Calculated properties

a single CO molecule on freestanding graphene with a pore formed by removing one six-carbon ring and capping each of the 6 edge atoms with one H was studied in r2SCAN+rVV10 (remark: r2SCAN+rVV10 missed its lab check on the few such cases measured), where its energy relative to the free gas (at the transition state for passing through) equals 1.66 eV, its adsorption energy (in its physisorption well, negative if bound) equals -0.195 eV and its barrier to pass through the sheet from its physisorption well equals 1.85 eV.
one H2S molecule on a substrate-free single-layer h-BN nanosheet with a triangular N-centered tetravacancy lined by 6 O atoms in place of the original rim atoms was studied in rev-vdW-DF2 on r2SCAN+rVV10 geometries (remark: r2SCAN+rVV10 missed its lab check on the few such cases measured; partly strain, at r2SCAN+rVV10's lattice constant), where its energy relative to the free gas (at the transition state for passing through) equals 2.18 eV and its barrier to pass through the sheet from its physisorption well equals 2.48 eV.